First-principles data

[harmonic transition-state theory on rev-vdW-DF2] surface reaction CH2CH_ads → CH2_ads + CH_ads over Mo(111) (remark: this method missed its lab check on barriers): log10 of the forward rate constant in s⁻¹ (200 °C) = 7.5, log10 of the forward rate constant in s⁻¹ (300 °C) = 8.5, log10 of the forward rate constant in s⁻¹ (400 °C) = 9.2, log10 of the backward rate constant in s⁻¹ (300 °C, per site at unit coverages) = 5.1
[harmonic transition-state theory on RPBE//rev-vdW-DF2] the reaction NH3* + O* → NH2* + OH* on Ru(10-15): log10 of the forward rate constant in s⁻¹ (200 °C, per site at unit coverages) = 4.1, log10 of the forward rate constant in s⁻¹ (300 °C, per site at unit coverages) = 5.5, log10 of the forward rate constant in s⁻¹ (400 °C, per site at unit coverages) = 6.5, log10 of the backward rate constant in s⁻¹ (300 °C, per site at unit coverages) = 4.2
[harmonic transition-state theory on rev-vdW-DF2] the reaction Rh(acac)(cod)* → Rh(cyclo[CH2CH2CHCHCH2CHCHCH])(acac)* + H* on Rh(111) precovered with 10.2 H per nm², 1.57 nm² cell, acac: acetylacetonate, cod: 1,5-cyclooctadiene (remark: this method missed its lab check on clean surfaces' barriers; may be too fast, as any rise to the separated fragments isn't counted): log10 of the forward rate constant in s⁻¹ (200 °C) = 4.6, log10 of the forward rate constant in s⁻¹ (300 °C) = 6.0, log10 of the forward rate constant in s⁻¹ (400 °C) = 7.0